First-principles data

| formula | symmetry | case | method | remark | IP [eV] |
|---|---|---|---|---|---|
| (001) tetragonal lanthanum oxide chloride surface | P4/nmm | - | DFT-r2SCAN | - | 7.49 |
| NaGdI₄ (sodium gadolinium iodide) | P2/c | (010) slab | DFT-r2SCAN | - | 6.50 |
| (010) Ba₄P₂O surface | Cmce | - | r2SCAN+rVV10 | - | 2.85 |
| HfVF₆ (hafnium vanadium fluoride) | Fm3̄m | (100) slab | DFT-r2SCAN | - | 4.71 |
| (100) Ag₂GeTe₂S surface | Cmc2₁ | - | DFT-r2SCAN | - | 5.15 |
| Gd₂HgO₄ (gadolinium mercury oxide) | C2/m | (001) slab | DFT-r2SCAN | - | 6.16 |
| (112) lithium yttrium tetrafluoride surface | I4₁/a | - | DFT-r2SCAN | - | 8.89 |
| AuGa₅Te₈ (gold gallium telluride) | P4̄2m | (001) slab | r2SCAN+rVV10 | - | 4.89 |
| (101̄2) LaAlTeO₆ surface | P3̄1c | - | DFT-r2SCAN | - | 6.55 |
| KMgSbTe3 | P21/m | (10-1) surface | r2SCAN+rVV10 | - | 3.56 |
| (010) orthorhombic SrCuO₂ surface | - | - | r2SCAN+U | - | 3.42 |
| AgGaTeS | Cc | (010) surface | r2SCAN+rVV10 | - | 5.67 |
| (011) Ho₂TeSe₂ surface | Immm | - | r2SCAN+rVV10 | 4f levels left out | 5.81 |
| SrCaGe (strontium calcium germanide) | Pnma | (100) slab | DFT-r2SCAN | - | 2.25 |
| Sr4AlTaO8 | Cmmm | (010) surface | DFT-r2SCAN | - | 3.76 |
| Ca₃SnTe₄ (calcium tin telluride) | Cmmm | (201) slab | r2SCAN+rVV10 | - | 4.76 |
| Sc₂O₂(SeO₃) | P2₁/c | (100) slab | DFT-r2SCAN | - | 6.79 |
| (110) Ca₂LaGeN surface | P4/mmm | - | r2SCAN+rVV10 | - | 2.01 |
| (120) calcium metagermanate perovskite surface | Pnma | - | DFT-r2SCAN | - | 6.85 |
| (100) La₂Te₂S surface | Pnma | - | r2SCAN+rVV10 | - | 5.35 |
| LiAlTiO₄ (lithium aluminum titanium oxide) | P4₃22 | (001) slab | DFT-r2SCAN | - | 6.44 |
| (011) CsSbTeO₆ surface | Imma | - | DFT-r2SCAN | - | 4.14 |
| K₂FeF₅ (potassium iron fluoride) | C2/m | (100) slab | r2SCAN+U | - | 6.50 |
| (100) rock-salt strontium monoxide surface | - | - | r2SCAN+rVV10 | - | 3.78 |
| AuInSe₂ (gold indium selenide) | I4̄2m | (001) slab | r2SCAN+rVV10 | - | 6.22 |
| K₃GaS₃ (potassium gallium sulfide) | P2₁/c | (100) slab | DFT-r2SCAN | - | 4.08 |
| cesium nitridotrioxoosmate(VIII) | Pnma | (210) slab | DFT-r2SCAN | - | 7.13 |
| Na2ZnSnO4 | Pc | (010) surface | r2SCAN+rVV10 | - | 5.78 |
| ScPdP (scandium palladium phosphide) | Pnma | (210) slab | DFT-r2SCAN | - | 3.93 |
| NaHf₂N₃ (sodium hafnium nitride) | Cmcm | (001) slab | DFT-r2SCAN | - | 4.30 |
| (101) rubidium tetraperoxoniobate surface | I4̄2m | - | DFT-r2SCAN | - | 3.79 |
| (100) Na₂HgSiTe₄ surface | I4̄ | - | r2SCAN+rVV10 | - | 5.39 |